With transition-state theory on RPBE//r2SCAN+rVV10, we obtain for the etch step (*N)2Si(OH)2 + H2O(g) → (*N)Si(OH)3 + *NH (H2O breaking the Si-N back bond; once the site has reacted with 1 H2O) on amorphous Si₃N₄ functionalized with NH₂ (4.3/nm²) and NH (4.3/nm²) (site: Si, initial bonds: O 1.65 Å, O 1.66 Å, N 1.74 Å, N 1.74 Å, bond broken: 1.74 Å, cell area: 1.16 nm²) (remark: r2SCAN+rVV10 missed its lab check on barriers; its edge-sharing tetrahedra may be unusually reactive; one patch of a glass that a learned potential made; one site of one small amorphous model; the surface is metastable, as it has a lower form) a base-10 logarithm of the reaction rate in s⁻¹ per unoccupied site, starting from the gaseous reactant at 1 Torr and 25 °C of -19.8, a base-10 logarithm of the reaction rate in s⁻¹ per unoccupied site, starting from the gaseous reactant at 1 Torr and 250 °C of -10.6, a base-10 logarithm of the reaction rate in s⁻¹ per unoccupied site, starting from the gaseous reactant at 1 Torr and 600 °C of -5.5 and a decadic logarithm of the barrier-crossing rate constant in s⁻¹ from the adsorbed state at 25 °C of -11.0. With transition-state theory on HSE06-D3(BJ)//r2SCAN+rVV10 with a CCSD(T) cluster correction, we obtain for the etch step (*O)2SiCl2 + Cl2(g) → (*O)SiCl3 + *OCl (Cl2 breaking the Si-O back bond; once the site has reacted with 1 HCl) on (101)-oriented α-cristobalite SiO₂ with 4.9 single surface silanol groups per square nanometer (1.63 nm² slab model) (remark: r2SCAN+rVV10 missed its lab check on barriers; a lower path may exist) a base-10 logarithm of the reaction rate in s⁻¹ per unoccupied site, starting from the gaseous reactant at 1 Torr and 25 °C of -51.2, a base-10 logarithm of the reaction rate in s⁻¹ per unoccupied site, starting from the gaseous reactant at 1 Torr and 250 °C of -28.5, a base-10 logarithm of the reaction rate in s⁻¹ per unoccupied site, starting from the gaseous reactant at 1 Torr and 600 °C of -16.3, a decadic logarithm of the barrier-crossing rate constant in s⁻¹ from the adsorbed state at 25 °C of -46.5, a decadic logarithm of the barrier-crossing rate constant in s⁻¹ from the adsorbed state at 250 °C of -21.6 and a decadic logarithm of the barrier-crossing rate constant in s⁻¹ from the adsorbed state at 600 °C of -8.4.